Sr2ZnWO6 [C2/m] was studied in DD-r2SCANH with spin-orbit coupling, where its calculated band gap equals 5.30 eV.

GdTi2B6 [P6/mmm] was studied in DFT (r2SCAN), where its bulk modulus equals 219 GPa.

GaNb3Ti4 [Im-3m] was studied in DFT (PBE), where its net spin moment equals 0.00 μB/atom.

CoNa2O8P2Sr [P21/c] was studied in r2SCAN+U, where its calculated density equals 3.89 g/cm^3 and its E_hull (compound itself excluded from the hull) equals -10 meV atom⁻¹.